DFT results

Crystal & Symmetry & Case & Functional & Remark & Result \\
\hline
gaseous BH3 & - & name: borane & ωB97X-D3(BJ) & - & zero-point energy 0.716 eV \\
Zr(N(CH3)2)Cp adsorbed on Si-terminated ZrSi2(021) (axes c < a < b) & - & - & rev-vdW-DF2 & - & d_C–C of the adsorbed species 1.42 Å \\
Al2O3 on 4H-SiC(0001) & - & O atom (bonded to 1 C at 1.42 Å and 1 Al at 1.69 Å with an angle of 164°; 0.5 Å into the amorphous Al2O3 from the interface at the C face (000-1) of 4H-SiC) in a stack & PBEsol ΔSCF on HSE06 geometries & atoms' shifts narrowly missed their lab check; one small model of the interface & O 1s binding energy shift relative to the average inside the amorphous Al$_{2}$O$_{3}$ -0.57 eV; O 1s binding-energy shift in the initial-state approximation, referenced to the mean line inside the amorphous Al$_{2}$O$_{3}$ layer 0.07 eV; final-state screening component of the O 1s XPS shift from the mean line in the bulk-like region of the amorphous Al$_{2}$O$_{3}$ -0.64 eV \\
CH$_{3}$I adspecies on the Si termination of CoSi$_{2}$(111) & - & - & optB88-vdW//rev-vdW-DF2 & the same calculation in rev-vdW-DF2 missed its lab check & adsorption energy E$_{ads}$ (negative = bound) -0.41 eV; formation energy w.r.t. CH$_{4}$(g) + HI(g) + H$_{2}$(g) 0.22 eV \\
beta-Ga2O3 & C2/m & C on O's site, on the O site with 3 Ga neighbours at a mean 1.87 Å, net spin 1 μB at charge +1 and 0 μB at charge 0 & DD-r2SCAN & one charge is never the lowest (negative U); the host also self-traps holes; such values missed their lab check & vertical PL energy, valence band hole captured by the defect at q = 0 1.30 eV; vertical absorption energy for exciting a valence band electron to the defect at charge +1 4.31 eV \\
a single W adatom on W(110) with Sb in a quarter of its top layer & - & - & r2SCAN+rVV10 & this method missed its lab check on metal adatoms; the adatom is metastable, as it's lower once it enters or rearranges the surface; the adatom is partly embedded, or the surface buckles under it; the added element's arrangement is assumed & adsorption energy referenced to the isolated gas-phase atom (negative if bound) -5.692 eV \\
LiPdIn$_{2}$ & Fm-3m & - & r2SCAN + Boltzmann transport with electron-phonon scattering & this method missed its lab check & ρ$_{ph}$(295 K) 9.55 uOhm cm; phonon-limited electron mean free path at 295 K, calculated as ρλ divided by the phonon-limited resistivity 12.7 nm \\
aqueous [Ca(C2O4)(H2O)6] & - & dodecahedral, singlet, ligand bound by 2 carboxyl O; ligand, in any protonation state: oxalate & ωB97M-V/SMD//B3LYP-D4 with 12 explicit outer waters & - & total IAO charge on the outer water molecules 0.05 e \\
a-Si$_{3}$N$_{4}$ surface bearing 4.3 NH$_{2}$ groups and 4.3 NH groups per nm² & - & reaction N-H* + Si2Cl6 → N-SiCl3* + SiHCl3, 1.16 nm² cell, gas at 10 Pa & transition-state theory on r2SCAN+rVV10 & this method missed its lab check on sticking probabilities; a higher saddle may lie on the way; includes a surface proton's move; its edge-sharing tetrahedra may be unusually reactive; one patch of a glass that a learned potential made; the slab has a lower form; with estimated vibrations & common logarithm of the net per-site reaction rate in s⁻¹ at 150 °C, competition from other reactions ignored 1.2; common logarithm of the net per-site reaction rate in s⁻¹ at 250 °C, competition from other reactions ignored 0.6; common logarithm of the net per-site reaction rate in s⁻¹ at 350 °C, competition from other reactions ignored 0.2; common logarithm of the net per-site reaction rate in s⁻¹ at 450 °C, competition from other reactions ignored 0.0 \\
an isolated pair of neutral O and La atoms & - & lowest electronic state found, spin-unrestricted & scalar-relativistic r2SCAN & - & N$_{α}$ − N$_{β}$ at R = 0.6 Å 1; N$_{α}$ − N$_{β}$ at R = 0.7 Å 1; N$_{α}$ − N$_{β}$ at R = 0.8 Å 1; N$_{α}$ − N$_{β}$ at R = 0.9 Å 1; N$_{α}$ − N$_{β}$ at R = 1 Å 1; N$_{α}$ − N$_{β}$ at R = 1.1 Å 1 \\
non-crystalline In–Ga–Zn oxide with [In]:[Ga]:[Zn] = 2:2:1 & - & O atom (bonded to 1 In, 2 Ga and 1 Zn at 1.92 to 2.48 Å), defect-free, quenched sample 7 & LAK on r2SCAN geometries & such values missed their lab check; a learned potential made the glass & oxygen-17 quadrupolar coupling C_Q -2.27 MHz \\
amorphous ternary oxide containing indium and gallium in a mole ratio of 2 to 1 & - & O atom (bonded to 3 In and 1 Ga; 3.01 Å from the defect) at an O vacancy holding two H (charge +2; as one H on metal and a hydroxyl; the missing O was bonded to 3 In and 1 Ga; nearest metals In at 2.1 Å, Ga at 2.1 Å, In at 2.4 Å, In at 2.6 Å and In at 3.3 Å) & r2SCAN & such values missed their lab check; a learned potential made the glass & oxygen-17 quadrupolar coupling C_Q 2.45 MHz; asymmetry parameter η of the electric field gradient tensor 0.44 \\
a shorted capacitor of tetragonal (P4mm) KNbO3 (001) between SrO-ended SrIrO3(001) electrodes & - & 17 cation planes thick, ending in NbO2, cubic perovskite SrIrO3 strained to fit the film, abrupt single-domain model, planes counted from the interface that the polarization points away from & r2SCAN+rVV10 & not checked against measurements & Fermi-level density of states of cation layer 13 0.39 per eV per cation; Fermi-level density of states of cation layer 14 0.0066 per eV per cation; Fermi-level density of states of cation layer 15 0.46 per eV per cation; Fermi-level density of states of cation layer 16 0.0072 per eV per cation; Fermi-level density of states of cation layer 17 0.49 per eV per cation \\
amorphous ternary oxide containing indium and zinc in a mole ratio of 1 to 2 & - & Zn atom (bonded to 4 O; 3.78 Å from the defect) at interstitial H (charge -1; as H on metal; nearest metals Zn at 1.7 Å, Zn at 1.8 Å, In at 2.1 Å, Zn at 3.1 Å and Zn at 3.7 Å) & LAK on r2SCAN geometries & such values missed their lab check; a learned potential made the glass; usually not the lowest form at this charge & ⁶⁷Zn quadrupolar coupling constant C_Q -13.1 MHz \\
the gas-phase abstraction BCl3 + SiCl3 → BCl2 + SiCl4 & - & - & ωB97M-V//ωB97X-D3(BJ) & - & 298 K reaction enthalpy 40.8 kJ/mol; ΔG of reaction at 100 °C and 1 bar 43.7 kJ/mol; ΔG of reaction at 200 °C and 1 bar 44.5 kJ/mol; ΔG of reaction at 300 °C and 1 bar 45.3 kJ/mol; ΔG of reaction at 400 °C and 1 bar 46.1 kJ/mol \\
Al$_{2}$O$_{3}$(0001) (α phase, bare surface) & - & reaction Al* + WCl6(g) → [1 W in Al's place, with 3 Cl adsorbed]* + AlCl3(g) at a top Al atom (originally bonded to 3 O), 1.37 nm² cell & HSE06-D3(BJ)//r2SCAN+rVV10 & not checked against measurements; the new atom lies far from the old one's site & energy change of the conversion reaction -3.50 eV \\